AM05 gives BaSrHf2O6 (#123) (+1.6% [100] uniaxial strain) a total energy per atom referenced to zero strain of 3.523 meV/atom and a uniaxial stress (tension positive) of 4.859 GPa. PBEsol predicts that kalsilite (KAlSiO4) (#173) (biaxially strained by +2% in the (0001) plane) has a total energy per atom referenced to zero strain of 3.572 meV/atom and an average in-plane stress (tensile positive) of 2.175 GPa. WC predicts that BaPbTi2O6 (#123) (biaxially strained by -2.25% in the (001) plane) (remark: doubtful: it includes the strain energy of another functional's geometry) has a total energy per atom referenced to zero strain of 13.33 meV/atom. PET-OMat-S (machine-learned potential) predicts that CaNiGeH (#129) (biaxially strained by +0.5% in the (100) plane) has a total energy per atom referenced to zero strain of 0.228 meV/atom and an average in-plane stress (tensile positive) of 0.500 GPa. r2SCAN gives layered perovskite RbLaTa2O7 (biaxially strained by +3% in the (110) plane) a total energy per atom referenced to zero strain of 12.41 meV/atom and an average in-plane stress (tensile positive) of 4.342 GPa. r2SCAN predicts that Sn3SeTe2 (#164) (biaxially strained by -1.5% in the (0001) plane) has a total energy per atom referenced to zero strain of 3.416 meV/atom and an average in-plane stress (tensile positive) of -1.193 GPa. MACE-MPA-0 (machine-learned potential) predicts that a two-dimensional (2D) nanosheet of Bi2Se3 (under an in-plane biaxial strain of +3.2%) has a total energy per atom referenced to zero strain of 7.910 meV/atom and an average in-plane stress σ_2D (+ tensile, − compressive) of 0.817 N/m. PET-MAD-S 1.6 (machine-learned potential) gives Mg5CdO6 (#12) (+1.5% biaxial strain in (001), no Poisson relaxation) a total energy per atom referenced to zero strain of 5.253 meV/atom and an average in-plane stress (tensile positive) of 5.401 GPa. PET-OMat-S (machine-learned potential) predicts that Ti3IrSi4 (#6) (biaxially strained by -1.6% in the (001) plane) has a total energy per atom referenced to zero strain of 5.290 meV/atom and an average in-plane stress (tensile positive) of -3.576 GPa. PBEsol+D3(BJ) gives low quartz (SiO2) (biaxially strained by -1% in the (0001) plane) a total energy per atom referenced to zero strain of 0.685 meV/atom and an average in-plane stress (tensile positive) of -0.881 GPa. PBEsol predicts that Ta3VO10 (#6) (+1.5% biaxial strain in (100), no Poisson relaxation) has a total energy per atom referenced to zero strain of 8.994 meV/atom and an average in-plane stress (tensile positive) of 6.939 GPa. PBEsol predicts that Zn2SSe (#115) (biaxially strained by -0.8% in the (001) plane) has a total energy per atom referenced to zero strain of 0.794 meV/atom and an average in-plane stress (tensile positive) of -0.694 GPa. PBE+D3(BJ) gives HfCl4 (#13) (-1% [100] uniaxial strain) a total energy per atom referenced to zero strain of 0.209 meV/atom and a uniaxial stress (tension positive) of -0.149 GPa. MACE-MPA-0 (machine-learned potential) predicts that MgCd2Zn2O5 (#12) (-2.25% [100] uniaxial strain) has a total energy per atom referenced to zero strain of 2.732 meV/atom and a uniaxial stress (tension positive) of -3.413 GPa. PBE predicts that InGa3AlSb5 (#160) (biaxially strained by +2% in the (0001) plane) has a total energy per atom referenced to zero strain of 6.935 meV/atom and an average in-plane stress (tensile positive) of 1.736 GPa. PET-OMat-S+D3(BJ) (machine-learned potential) gives WMoSSe3 (Cm) (+3.6% shear strain between [010] and [100]) a total energy per atom referenced to zero strain of 1.529 meV/atom and a τ_shear of 0.695 GPa.